{"formula": "two-dimensional WSe2 monolayer", "case": "one impact of a neutral 15 eV Ar atom, normal incidence (polar angle 0°), impact parameter 0.1 Å to the highest W atom and 1.84 Å and 1.87 Å to two top-layer Se atoms, slab temperature 0 K, depths below the host's topmost atom, negative above", "xc": "r²SCAN molecular dynamics", "remark": "one trajectory, not a mean", "projectile kinetic energy at 65 fs [eV]": 3.49, "projectile kinetic energy at 79.5 fs [eV]": 4.85, "projectile kinetic energy at 92.7 fs [eV]": 5.17, "projectile kinetic energy at 105.7 fs [eV]": 5.23}
{"formula": "reconstructed, unterminated β-Si3N4(0001) slab", "case": "one impact of a neutral 25 eV Ar atom, θi = 0°, aim point 0.1 Å off the centre of the largest gap between the top atoms, impact parameters 0.24 Å to N (1.7 Å below the top) and 1.54 Å to Si (1.9 Å below the top), T = 0 K, depth zero at the host's topmost atom and positive inward", "xc": "r²SCAN molecular dynamics", "remark": "one trajectory, not a mean", "projectile kinetic energy at 70.8 fs [eV]": 0.80, "projectile kinetic energy at 98.5 fs [eV]": 1.32, "projectile kinetic energy at 135 fs [eV]": 3.22, "projectile kinetic energy at 151.8 fs [eV]": 3.51, "projectile kinetic energy at 167.9 fs [eV]": 3.61, "projectile kinetic energy at 201.4 fs [eV]": 3.68}
{"formula": "Br-Si(100)(2×1) with one Si-Br bond on each dimer atom", "case": "one impact of a neutral 15 eV Ar atom, incident along the surface normal, impact point 0.1 Å from the centre of the widest gap among the topmost atoms, path 1.90 Å from Si at 1.2 Å below the top and 0.15 Å from Si at 2.5 Å below the top, substrate at 0 K, depths relative to the highest host atom, positive downward", "xc": "r²SCAN molecular dynamics", "remark": "the total energy wasn't well conserved; one trajectory, not a mean", "projectile kinetic energy at 163.8 fs [eV]": 0.15, "projectile kinetic energy at 370.8 fs [eV]": 0.66, "projectile kinetic energy at 577.5 fs [eV]": 0.24}
{"formula": "fluorinated monoclinic HfO2(-111), with 18.3 F per nm²", "case": "one impact of a neutral 50 eV Ar atom, incident along the normal, on a line that passes 1.88 Å from F 1.8 Å above the top and 1.18 Å from F 1.2 Å above the top, slab at 0 K, depths below the host's highest atom, negative above it", "xc": "r²SCAN molecular dynamics", "remark": "one trajectory, not a mean", "projectile kinetic energy at 30.8 fs [eV]": 11.75, "projectile kinetic energy at 151.4 fs [eV]": 0.40, "projectile kinetic energy at 271.1 fs [eV]": 2.30, "projectile kinetic energy at 325.1 fs [eV]": 2.47, "projectile kinetic energy at 397.1 fs [eV]": 2.45}